Calculated properties

GGA-PBEsol run on HfMoSi in Pnma, (001) biaxial strain, ε = +3% (remark: doubtful) finished: strain energy = 32.45 meV atom⁻¹